1. BaAu2SnSe4 (space group C2221), (001) surface: r2SCAN E_surf 0.3 J/m2
2. K2HgSiO4(110) surface (space group I-4): r2SCAN E_surf 0.6 J/m2